Calculated properties

| Crystal | Symmetry | Case | Method | Total magnetic moment per cell [Bohr magnetons] | Largest on-site spin moment [Bohr magnetons] |
|---|---|---|---|---|---|
| monoclinic Cu<sub>2</sub>CdGeSe<sub>2</sub>Te<sub>2</sub> | C2 | iron replacing germanium, substituted fraction x = 1/4 | r²SCAN+rVV10 | 4 | 3.490 |